Q: What does BEEF-vdW give for the beryllium cadmium telluride BeCd3Te4 (space group #215)?
A: The cell volume per atom is 33.1 Å³ per atom.

Q: What does PBEsol give for ZnMgSi2P4 (space group #82)?
A: The Debye temperature ΘD from the average sound velocity is 470.8 K.

Q: What does MGGAC give for the sodium niobium sulfide NaNbS2 (space group #187)?
A: The calculated bandgap energy is 0.81 eV.

Task: estimate the r2SCAN+rVV10 result for Co4SbAs3S4 (space group #1).
Answer: enthalpy of formation -0.51 eV atom⁻¹

Q: What does vdW-DF-cx give for Cu2La2Mg2Si3Ge (space group #5) (remark: doubtful: it includes the strain energy of another functional's geometry)?
A: The enthalpy of formation is -0.52 eV atom⁻¹.

Q: What does PBEsol give for Hg2MgSTe2 (space group #156)?
A: The enthalpy of formation is -0.46 eV atom⁻¹.

Q: What does PBEsol give for In2Al5Sb4As3 (space group R3m)?
A: The cell volume per atom is 27.9 Å³ per atom.

Task: estimate the PBEsol result for HfTiCu (space group I4mm) (+3% uniaxial strain along [100]).
Answer: cell volume per atom 16.6 Å³ per atom

Task: estimate the HSE06 result for AlIn3N3As (space group #8).
Answer: calculated lowest direct band-gap energy E_dir 0.720 eV

Task: estimate the PBEsol+SOC result for the silver zinc gallium telluride AgZn2GaTe4 (space group #121).
Answer: calculated bandgap energy 0.41 eV

Q: What does r2SCAN give for antiperovskite ZnFe3C?
A: The cell volume per atom is 11.1 Å³ per atom.

Task: estimate the GLLB-SC result for B2AsSb (space group #160).
Answer: calculated bandgap energy 1.05 eV

Q: What does PBEsol give for Mg2ScSn (space group P4/mmm) (-1.2% biaxial strain in the (001) plane)?
A: The DOS near EF (about ±0.2 eV) is 0.367 states/eV per atom, the mean magnitude of the group velocity on the Fermi surface is 6.485 10⁵ m/s, the strain energy is 2.876 meV atom⁻¹ and the average in-plane stress (tensile positive) is -1.870 GPa.

Q: What does PBEsol give for the calcium lanthanum silver fluoride Ca2LaAgF8 (space group #139) (remark: doubtful)?
A: The hole effective mass (harmonic mean over directions) is 6.572 m_0.

Q: What does PET-OMAD-S (machine-learned potential) give for silver monofluoride (AgF) (space group #194) (remark: without LO-TO splitting)?
A: The top zone-centre optical mode is 332 cm⁻¹.

Task: estimate the PET-MAD-S 1.6 (machine-learned potential) result for AgCdSn intermetallic (space group #107).
Answer: elastic stiffness constant C11 83.16 GPa, elastic stiffness constant C12 51.29 GPa, elastic stiffness constant C13 48.35 GPa, elastic stiffness constant C33 84.03 GPa and elastic stiffness constant C44 -25.34 GPa

Q: What does PBEsol give for the lanthanum lutetium gold oxide La3LuAu4O4 (space group #107)?
A: The enthalpy of formation is -2.19 eV atom⁻¹.

Q: What does HSE06 give for the calcium bismuth antimonide Ca2BiSb2 (space group #71) ((100) biaxial strain, ε∥ = +2.4%, ε⊥ = 0)?
A: The calculated bandgap energy is 0.00 eV.

Q: What does HISS+SOC give for Ca2Rh intermetallic (space group #140)?
A: The DOS near EF (about ±0.2 eV) is 0.444 states/eV per atom.

Task: estimate the HSE06 result for TaVSn2 intermetallic (space group #107) (remark: without LO-TO splitting).
Answer: top zone-centre optical mode 221 cm⁻¹

Task: estimate the PBEsol result for the strontium platinum boride SrPt6B2 (space group #191).
Answer: compression modulus 180 GPa

Q: What does PBEsol give for BiAuOTe (space group #129)?
A: The DOS near EF (about ±0.2 eV) is 0.064 states/eV per atom, the Voigt–Reuss–Hill shear modulus is 35.80 GPa, the isotropic Young's modulus in the Voigt–Reuss–Hill (VRH) scheme is 93.65 GPa, the elastic stiffness constant C11 is 139.1 GPa, the elastic stiffness constant C12 is 70.87 GPa and the elastic stiffness constant C13 is 56.79 GPa.

Task: estimate the r2SCAN result for AlGa3N2Sb2 (space group #35) (in the Ga3AlN2As2 lattice).
Answer: lowest zone-center optical phonon frequency (negative if imaginary) 30.08 cm⁻¹

Task: estimate the PBEsol result for V2CuC (space group R3m).
Answer: enthalpy of formation -0.25 eV atom⁻¹

Task: estimate the AM05 result for the potassium bromide KBr2 (space group #12) (biaxially strained by +3% in the (100) plane).
Answer: lowest zone-center optical phonon frequency (negative if imaginary) 25.83 cm⁻¹

Task: estimate the HSE03 result for the hafnium zirconium niobium telluride HfZrNbTe6 (space group #156) (biaxially strained by -1.6% in the (0001) plane).
Answer: calculated bandgap energy 0.00 eV

Task: estimate the r2SCAN+rVV10 result for MgFe2SiP (space group I4mm).
Answer: enthalpy of formation -0.28 eV atom⁻¹

Task: estimate the HSE06+D3(BJ) result for MoW3S5Se3 (space group #156) (-0.8% [11-20] uniaxial strain).
Answer: lowest zone-center optical phonon frequency (negative if imaginary) 22.75 cm⁻¹

Task: estimate the PBEsol result for the copper mercury oxide Cu2HgO3 (space group #166).
Answer: enthalpy of formation -0.41 eV atom⁻¹

Task: estimate the HSE06 result for Ti3GeN4O2 (space group #1).
Answer: polycrystalline shear wave velocity 3.364 km/s and Debye temperature ΘD from the average sound velocity 448.9 K

Q: What does PET-OMAD-S (machine-learned potential) give for rock-salt strontia (space group #225) (-0.5% [110] uniaxial strain)?
A: The strain energy is 0.180 meV atom⁻¹ and the uniaxial stress σ (positive in tension) is -0.678 GPa.

Task: estimate the r2SCAN result for Ba5SSe4 (space group #71) (+2.4% strain along [010], no Poisson relaxation) (remark: without LO-TO splitting).
Answer: top zone-centre optical mode 195 cm⁻¹